Calculated properties

Q: What does r2SCAN-D4//ωB97X-D3(BJ) give for the gas-phase dissociation CoCp(CO)(NMe3) → Co(CO)(NMe3) + Cp (remark: not checked against measurements; a ground state's spin is unsure)?
A: The bond dissociation energy D_0 is 2.78 eV.

Task: estimate the PBE0-D3(BJ)//ωB97X-D3(BJ) result for the gas-phase dissociation V(NtBu)Cl3 → V(NtBu)Cl2 + Cl (remark: not checked against measurements; the double hybrid and the other functionals disagree).
Answer: bond dissociation energy D_0 3.43 eV

Task: estimate the PBE0-D3(BJ)//ωB97X-D3(BJ) result for the gas-phase dissociation MgCp(OSiMe3) → Mg(OSiMe3) + Cp (remark: not checked against measurements).
Answer: bond dissociation energy D_0 3.43 eV

Task: estimate the CCSD(T)//ωB97X-D3(BJ) result for the gas-phase dissociation AlMe2(NEt2) → AlMe2 + NEt2 (remark: not checked against measurements).
Answer: bond dissociation energy D_0 4.12 eV

Task: estimate the B2GP-PLYP-D3(BJ)//ωB97X-D3(BJ) result for the gas-phase dissociation TeMe(NEt2) → Te(NEt2) + CH3 (remark: not checked against measurements).
Answer: bond dissociation energy D_0 1.95 eV

Q: What does CCSD(T)//ωB97X-D3(BJ) give for the gas-phase dissociation SiPhF2 → SiPhF + F (remark: not checked against measurements)?
A: The bond dissociation energy D_0 is 5.02 eV.

Q: What does CCSD(T)//ωB97X-D3(BJ) give for the gas-phase dissociation Ru(dmae) → Ru + dmae (dmae: 2-dimethylaminoethoxo) (remark: not checked against measurements; a ground state's spin is unsure; spin-contaminated; an atom's spin-orbit lowering may be too small)?
A: The bond dissociation energy D_0 is 3.43 eV.

Task: estimate the CCSD(T)//ωB97X-D3(BJ) result for the gas-phase dissociation InBr3(NHMe2) → InBr2(NHMe2) + Br (remark: not checked against measurements).
Answer: bond dissociation energy D_0 3.54 eV

Task: estimate the ωB97M-V//ωB97X-D3(BJ) result for the gas-phase dissociation BH(tBu)2 → BH(tBu) + tBu (remark: not checked against measurements).
Answer: bond dissociation energy D_0 4.03 eV

Q: What does ωB97M-V//ωB97X-D3(BJ) give for the gas-phase dissociation Sb(SiMe3)Cl2 → Sb(SiMe3)Cl + Cl (remark: not checked against measurements)?
A: The bond dissociation energy D_0 is 3.35 eV.

Q: What does B2GP-PLYP-D3(BJ)//ωB97X-D3(BJ) give for the gas-phase dissociation PtHMe(cod) → PtH(cod) + CH3 (cod: 1,5-cyclooctadiene) (remark: not checked against measurements)?
A: The bond dissociation energy D_0 is 3.11 eV.

Task: estimate the r2SCAN-D4//ωB97X-D3(BJ) result for the gas-phase dissociation Ti(OMe)4(OMe2) → Ti(OMe)4 + Me2O (remark: not checked against measurements).
Answer: bond dissociation energy D_0 0.37 eV

Task: estimate the CCSD(T)//ωB97X-D3(BJ) result for the gas-phase dissociation SiF3(NHtBu) → SiF3 + NHtBu (remark: not checked against measurements).
Answer: bond dissociation energy D_0 4.92 eV

Q: What does r2SCAN-D4//ωB97X-D3(BJ) give for the gas-phase dissociation Y(NH2)(NEtMe)2 → Y(NEtMe)2 + NH2 (remark: not checked against measurements)?
A: The bond dissociation energy D_0 is 3.97 eV.

Task: estimate the PBE0-D3(BJ)//ωB97X-D3(BJ) result for the gas-phase dissociation GeMe3(NiPr2) → GeMe3 + NiPr2 (remark: not checked against measurements).
Answer: bond dissociation energy D_0 2.95 eV

Q: What does ωB97M-V//ωB97X-D3(BJ) give for the gas-phase dissociation Ni(CO)2(NCMe) → Ni(CO)2 + MeCN (NCMe: acetonitrile) (remark: not checked against measurements)?
A: The bond dissociation energy D_0 is 0.95 eV.

Q: What does PBE0-D3(BJ)//ωB97X-D3(BJ) give for the gas-phase dissociation Cr(CO)5(NCMe) → Cr(CO)4(NCMe) + CO (NCMe: acetonitrile) (remark: not checked against measurements)?
A: The bond dissociation energy D_0 is 1.67 eV.

Q: What does ωB97M-V//ωB97X-D3(BJ) give for the gas-phase dissociation NiF(iPr-amd) → Ni(iPr-amd) + F (iPr-amd: N,N'-diisopropylacetamidinato) (remark: not checked against measurements)?
A: The bond dissociation energy D_0 is 5.03 eV.

Task: estimate the B2GP-PLYP-D3(BJ)//ωB97X-D3(BJ) result for the gas-phase dissociation AsMe2(tBu) → AsMe2 + tBu (remark: not checked against measurements).
Answer: bond dissociation energy D_0 2.43 eV

Q: What does CCSD(T)//ωB97X-D3(BJ) give for the gas-phase dissociation Si(NEtMe)(OMe)2 → Si(OMe)2 + NEtMe (remark: not checked against measurements)?
A: The bond dissociation energy D_0 is 1.94 eV.

Task: estimate the CCSD(T)//ωB97X-D3(BJ) result for the gas-phase dissociation Mg(SiMe3)Cl → MgCl + SiMe3 (remark: not checked against measurements).
Answer: bond dissociation energy D_0 2.48 eV

Task: estimate the r2SCAN-D4//ωB97X-D3(BJ) result for the gas-phase dissociation Pt(MeCp)Me2(NH2) → Pt(MeCp)Me(NH2) + CH3 (remark: not checked against measurements).
Answer: bond dissociation energy D_0 1.74 eV

Q: What does CCSD(T)//ωB97X-D3(BJ) give for the gas-phase dissociation SbH(NEtMe)2 → Sb(NEtMe)2 + H (remark: not checked against measurements)?
A: The bond dissociation energy D_0 is 2.74 eV.

Task: estimate the PBE0-D3(BJ)//ωB97X-D3(BJ) result for the gas-phase dissociation SiCl3(iPr-amd) → SiCl3 + iPr-amd (iPr-amd: N,N'-diisopropylacetamidinato) (remark: not checked against measurements).
Answer: bond dissociation energy D_0 4.14 eV

Task: estimate the PBE0-D3(BJ)//ωB97X-D3(BJ) result for the gas-phase dissociation PMe2(SiMe3) → PMe(SiMe3) + CH3 (remark: not checked against measurements).
Answer: bond dissociation energy D_0 2.97 eV

Task: estimate the CCSD(T)//ωB97X-D3(BJ) result for cleavage of the WCl3Br–Br bond in gas-phase WCl3Br2 (remark: not checked against measurements; some of this molecule's thresholds have a large triples correction).
Answer: bond dissociation energy D_0 2.07 eV

Q: What does ωB97M-V//ωB97X-D3(BJ) give for the gas-phase dissociation Pt(C2Me2)(CO)2 → Pt(CO)2 + MeC≡CMe (C2Me2: 2-butyne) (remark: not checked against measurements)?
A: The bond dissociation energy D_0 is 1.24 eV.

Q: What does B2GP-PLYP-D3(BJ)//ωB97X-D3(BJ) give for the gas-phase dissociation Zr(tBu)(OMe)3 → Zr(OMe)3 + tBu (remark: not checked against measurements)?
A: The bond dissociation energy D_0 is 2.66 eV.

Q: What does CCSD(T)//ωB97X-D3(BJ) give for the gas-phase dissociation ZnH(NHtBu) → Zn(NHtBu) + H (remark: not checked against measurements)?
A: The bond dissociation energy D_0 is 3.51 eV.

Task: estimate the B2GP-PLYP-D3(BJ)//ωB97X-D3(BJ) result for the gas-phase dissociation MnCp(CO)(PH3) → MnCp(PH3) + CO (remark: not checked against measurements; a ground state's spin is unsure; spin-contaminated).
Answer: bond dissociation energy D_0 1.38 eV

Q: What does r2SCAN-D4//ωB97X-D3(BJ) give for gas-phase InCl2(hmds) → InCl2 + hmds (hmds: bis(trimethylsilyl)amido) (remark: not checked against measurements)?
A: The bond dissociation energy D_0 is 3.06 eV.

Q: What does r2SCAN-D4//ωB97X-D3(BJ) give for the gas-phase dissociation MnCp(CO)2(NCMe) → Mn(CO)2(NCMe) + Cp (NCMe: acetonitrile) (remark: not checked against measurements; the double hybrid and the other functionals disagree)?
A: The bond dissociation energy D_0 is 4.08 eV.